Calculated properties

Q: What does r2SCAN meta-GGA give for an extra Li atom in hydrogenated amorphous silicon carbide (SiC:H) with 42% H (charge +1, mean over cells' lowest sites) (remark: the glass is a bond-switching model)?
A: The M_tot is 0 μ_B.

Task: estimate the HSE06 hybrid DFT result for O-deficient site (V_O) with added N close to the a-HfO2/a-InGaZn4O7 interface (0.6 Å into the amorphous InGaZn4O7 from interface 1) (remark: one site in one model; its depth differs with its charge).
Answer: net spin moment of the cell at charge +2 1 μ_B, shortest bond length of the N atom, to O, charge state +2 1.36 Å, IAO atomic charge of N for the defect in charge state +2 -0.31 e and largest atomic Hirshfeld spin population, on N, charge state +2 0.66 μ_B

Q: What does HSE06 hybrid DFT give for hydrogen interstitial near the heterointerface of an amorphous HfO2 film on amorphous InGaZnO4 (1.0 Å into the amorphous InGaZnO4 from interface 2, bonded to 1 O at charge +1, bonded to 1 Hf + 2 Zn at charge -1) (remark: one site in one model)?
A: The net spin moment of the cell at charge -1 is 0.00 μ_B, the shortest bond length of the H atom, to Zn, charge state -1 is 1.72 Å and the IAO atomic charge of H for the defect in charge state -1 is -0.56 e.

Task: estimate the HSE06 hybrid DFT result for interstitial H near the interface of GeO2 on Ge(001) (2.4 Å into the amorphous GeO2 from interface 1, bonded to 1 O at charge +1, bonded to 1 O at charge -1) (remark: one site in one model; the H stays a proton, with its electrons on the stack's own atoms).
Answer: net spin moment of the cell at charge 0 1 μ_B, shortest bond length of the H atom, to O, charge state 0 0.965 Å, IAO atomic charge of H for the defect in charge state 0 0.41 e and largest atomic Hirshfeld spin population, on Ge, charge state 0 0.50 μ_B

Q: What does HSE06 hybrid DFT give for interstitial H near Si3N4-covered polar faces of Al0.25Ga0.75N (5.4 Å into the amorphous Si3N4 from interface 2, the N face, (000-1), of Al0.25Ga0.75N against Si3N4, bonded to 1 N at charge +1, bonded to 1 Si at charge -1) (remark: one site in one model)?
A: The net spin moment of the cell at charge -1 is 0.00 μ_B, the shortest bond length of the H atom, to Si, charge state -1 is 1.421 Å and the IAO atomic charge of H for the defect in charge state -1 is -0.16 e.

Q: What does HSE06 hybrid DFT give for O vacancy in the vicinity of the a-In3GaZn2O8/a-HfO2 interface (6.6 Å into the amorphous In3GaZn2O8 from interface 2, at a site bonded to 1 Ga + 1 In + 1 Zn) (remark: one site in one model)?
A: The net spin moment of the cell at charge 0 is 0.00 μ_B and the smallest Ga-In spacing across the vacancy for defect charge 0 is 2.62 Å.

Task: estimate the HSE06 hybrid DFT result for a C vacancy with N in place of Si beside it near the interface of SiO2 on the polar faces of 4H-SiC (3.8 Å into the 4H-SiC from interface 1, the Si face, (0001), of 4H-SiC against SiO2) (remark: one site in one model; the defect moves or rebonds away from this site; a broken-symmetry spin state).
Answer: net spin moment of the cell at charge 0 1 μ_B and largest atomic Hirshfeld spin population, on C, charge state 0 0.61 μ_B

Q: What does HSE06 hybrid DFT give for the •Ga≡As3 defect near the HfO2/GaAs(110) interface (0.9 Å into the GaAs from interface 1, the upper (110) face of GaAs against HfO2) (remark: one site in one model)?
A: The net spin moment of the cell at charge -1 is 0.00 μ_B, the shortest bond length of the Ga atom, to As, charge state -1 is 2.642 Å and the IAO atomic charge of Ga for the defect in charge state -1 is -0.25 e.

Q: What does HSE06 hybrid DFT give for Os substitutional at the Mo site of freestanding single-layer 2H-MoSe2 (remark: may be a broken-symmetry spin state; such sites, shapes and spins missed their lab check)?
A: The spin magnetic moment per supercell, charge state -1 is 1 μ_B.

Task: estimate the rev-vdW-DF2 on r²SCAN+rVV10 geometries result for one O2 molecule on a suspended pristine bilayer of hexagonal SiO2 (in its physisorption well).
Answer: net spin magnetisation 2 μ_B

Q: What does HSE06 hybrid DFT give for an N vacancy near the heterointerface of Al0.25Ga0.75N grown pseudomorphically on GaN(0001) (4.1 Å into the Al0.25Ga0.75N from interface 2, the N face, (000-1), of GaN against Al0.25Ga0.75N, at a site bonded to 1 Al + 3 Ga) (remark: one site in one model)?
A: The net spin moment of the cell at charge 0 is 1 μ_B, the shortest Ga–Ga internuclear distance across the vacancy with defect charge q = 0 is 2.96 Å and the largest atomic Hirshfeld spin population, on Ga, charge state 0 is 0.21 μ_B.

Task: estimate the HSE06 hybrid DFT result for Si adatom on free-standing monolayer 2H-WS2 (remark: such sites, shapes and spins missed their lab check).
Answer: spin magnetic moment per supercell, charge state +2 0.0 μ_B, shortest Si–S bond length, charge state +2 2.33 Å, z(Si) − z(outer atomic plane), charge state q = +2 1.38 Å, Bader partial charge on the Si atom, cell charge +2 1.32 e, spin magnetic moment per supercell, charge state +1 1 μ_B and shortest Si–S bond length, charge state +1 2.35 Å

Task: estimate the HSE06 hybrid DFT result for defect complex V_O + 2 H near the heterointerface of an amorphous Al2O3 film on amorphous SiO2 (1.2 Å into the amorphous Al2O3 from interface 1) (remark: one site in one model).
Answer: net spin moment of the cell at charge 0 0.00 μ_B

Q: What does HSE06 hybrid DFT give for a Si dangling bond (backed by three Si) near the interface of HfO2/SiO2 on Si(001) (0.7 Å into the Si from interface 4, the lower (001) face of Si against SiO2) (remark: one site in one model)?
A: The net spin moment of the cell at charge +1 is 0.00 μ_B, the shortest interatomic distance from the Si atom to a bonded neighbor, Si, charge state +1 is 2.281 Å and the IAO atomic charge of Si for the defect in charge state +1 is 0.21 e.

Q: What does HSE06 hybrid DFT give for an O vacancy near the interface of SiO2 on Si0.5Ge0.5(001) strained to Si (5.6 Å into the amorphous SiO2 from interface 2, at a site bonded to 2 Si) (remark: one site in one model)?
A: The net spin moment of the cell at charge 0 is 0.00 μ_B and the shortest Si–Si internuclear distance across the vacancy with defect charge q = 0 is 2.47 Å.

Task: estimate the HSE06 hybrid DFT result for V_O near the SiO2/Si3N4 interface (1.4 Å into the amorphous SiO2 from interface 2, at a site bonded to 2 Si) (remark: one site in one model).
Answer: net spin moment of the cell at charge +2 0.00 μ_B and shortest Si–Si internuclear distance across the vacancy with defect charge q = +2 4.03 Å

Task: estimate the HSE06 hybrid DFT result for O adsorbed on free-standing single-layer GaTe (remark: the same atoms are lower as another defect; such sites, shapes and spins missed their lab check).
Answer: spin magnetic moment per supercell, charge state +1 1 μ_B, shortest O–Ga bond length, charge state +1 1.84 Å, z(O) − z(outer atomic plane), charge state q = +1 0.18 Å, Bader partial charge on the O atom, cell charge +1 -1.24 e, spin magnetic moment per supercell, charge state 0 0.0 μ_B and shortest O–Ga bond length, charge state 0 1.84 Å

Task: estimate the HSE06 hybrid DFT result for O vacancy in the vicinity of the a-In2O3/a-HfO2 interface (0.5 Å into the amorphous In2O3 from interface 2, at a site bonded to 1 Hf + 2 In) (remark: one site in one model).
Answer: net spin moment of the cell at charge 0 0.00 μ_B and shortest In–In internuclear distance across the vacancy with defect charge q = 0 3.04 Å

Task: estimate the HSE06 hybrid DFT result for O-deficient site (V_O) with added H close to the a-Al2O3/a-In3GaZn2O8 interface (0.4 Å into the amorphous Al2O3 from interface 2) (remark: one site in one model; the passivant doesn't stay bonded at the defect).
Answer: net spin moment of the cell at charge +2 1 μ_B, shortest bond length of the H atom, to O, charge state +2 0.978 Å, IAO atomic charge of H for the defect in charge state +2 0.37 e and largest atomic Hirshfeld spin population, on Al, charge state +2 0.29 μ_B

Q: What does HSE06 hybrid DFT give for oxygen interstitial near the heterointerface of an amorphous HfO2 film on amorphous SiO2 (0.7 Å into the amorphous SiO2 from interface 2, bonded to 1 Hf + 1 Si at charge 0, bonded to 2 Hf + 1 Si at charge -2) (remark: one site in one model; the defect moves or rebonds away from this site)?
A: The net spin moment of the cell at charge 0 is 0.00 μ_B, the shortest bond length of the O atom, to Si, charge state 0 is 1.624 Å and the IAO atomic charge of O for the defect in charge state 0 is -0.82 e.

Task: estimate the HSE06 hybrid DFT result for H adsorbed on free-standing single-layer GaS (remark: the same atoms are lower as another defect; such sites, shapes and spins missed their lab check).
Answer: spin magnetic moment per supercell, charge state +1 0.0 μ_B, shortest H–S bond length, charge state +1 1.35 Å, z(H) − z(outer atomic plane), charge state q = +1 1.09 Å, Bader partial charge on the H atom, cell charge +1 0.09 e, spin magnetic moment per supercell, charge state 0 1 μ_B and shortest H–S bond length, charge state 0 1.38 Å

Task: estimate the HSE06 hybrid DFT result for an O vacancy with 2 N replacing 2 neighboring O near the a-SiO2/a-InGaZnO4 interface (model 2) (3.2 Å into the amorphous InGaZnO4 from interface 1) (remark: one site in one model; the defect moves or rebonds away from this site).
Answer: net spin moment of the cell at charge +4 0.00 μ_B

Task: estimate the HSE06 hybrid DFT result for near-interface H interstitial in SiO2/Si(110) (0.2 Å into the Si from interface 1, bonded to 1 Si at charge +1, bonded to 1 Si at charge -1) (remark: one site in one model).
Answer: net spin moment of the cell at charge +1 0.00 μ_B, shortest bond length of the H atom, to Si, charge state +1 1.475 Å and IAO atomic charge of H for the defect in charge state +1 -0.09 e

Q: What does HSE06 hybrid DFT give for the Ga interstitial embedded within the layer of free-standing monolayer GaSe (remark: the same atoms are lower as another defect; such sites, shapes and spins missed their lab check)?
A: The spin magnetic moment per supercell, charge state +1 is 0.0 μ_B, the spin magnetic moment per supercell, charge state 0 is 1 μ_B and the spin magnetic moment per supercell, charge state -1 is 0.0 μ_B.

Task: estimate the HSE06 hybrid DFT result for an N vacancy near the interface of Si3N4 on Si(001) (0.2 Å into the amorphous Si3N4 from interface 2, at a site bonded to 3 Si) (remark: one site in one model).
Answer: net spin moment of the cell at charge 0 1 μ_B, shortest Si–Si internuclear distance across the vacancy with defect charge q = 0 2.49 Å and largest atomic Hirshfeld spin population, on Si, charge state 0 0.37 μ_B

Task: estimate the HSE06 hybrid DFT result for substitutional Se on the S site in freestanding 1T-SnS2 monolayer (remark: such sites, shapes and spins missed their lab check).
Answer: spin magnetic moment per supercell, charge state +2 0.0 μ_B, shortest Se–S bond length, charge state +2 2.26 Å, Bader partial charge on the Se atom, cell charge +2 -0.22 e, spin magnetic moment per supercell, charge state +1 1 μ_B, shortest Se–Sn bond length, charge state +1 2.70 Å and Bader partial charge on the Se atom, cell charge +1 -0.48 e

Q: What does HSE06 hybrid DFT give for O vacancy in the vicinity of the a-InGaZn4O7/a-Al2O3 interface (0.7 Å into the amorphous Al2O3 from interface 1, at a site bonded to 2 Al + 1 Zn) (remark: one site in one model)?
A: The net spin moment of the cell at charge +1 is 1 μ_B, the smallest Al-Zn spacing across the vacancy for defect charge +1 is 2.91 Å and the largest atomic Hirshfeld spin population, on Zn, charge state +1 is 0.35 μ_B.

Task: estimate the HSE06 hybrid DFT result for an O vacancy whose neighbors include 2 N in place of 2 O, near the interface of a-Al2O3 on a-InGaZnO4 (0.2 Å into the amorphous InGaZnO4 from interface 1) (remark: one site in one model; the defect moves or rebonds away from this site).
Answer: net spin moment of the cell at charge +3 1 μ_B and largest atomic Hirshfeld spin population, on N, charge state +3 0.42 μ_B

Q: What does HSE06-D3(BJ) on r²SCAN+rVV10 geometries give for one B atom on free-standing pristine hexagonal bilayer SiO2 (where it lands)?
A: The net spin magnetisation is 1 μ_B and the calculated HOMO–LUMO gap at the Γ point in a periodic sheet of 84 atoms is 2.90 eV.

Task: estimate the HSE06 hybrid DFT result for a near-interface O vacancy in Al2O3/4H-SiC(0001) (3.4 Å into the amorphous Al2O3 from interface 1, the Si face, (0001), of 4H-SiC against Al2O3, at a site bonded to 3 Al) (remark: one site in one model).
Answer: net spin moment of the cell at charge +1 1 μ_B, shortest Al–Al internuclear distance across the vacancy with defect charge q = +1 2.91 Å and largest atomic Hirshfeld spin population, on Al, charge state +1 0.40 μ_B

Q: What does HSE06 hybrid DFT give for substitutional Ir on the Pt site in freestanding 1T-PtSe2 monolayer (remark: the spin is unsure; such sites, shapes and spins missed their lab check)?
A: The spin magnetic moment per supercell, charge state +1 is 0.0 μ_B.

Q: What does HSE06-D3(BJ) on r²SCAN+rVV10 geometries give for one H atom on free-standing monolayer 1H-WS2 with one S vacancy in the upper face (at the transition state for passing through)?
A: The net spin magnetisation is 1 μ_B, the size of the largest atomic moment that opposes the main one (in its PAW sphere) is 0.08 μB, the size of the largest atomic moment (in its PAW sphere) is 0.46 μB and the calculated HOMO–LUMO gap at the Γ point in a periodic sheet of 80 atoms is 1.13 eV.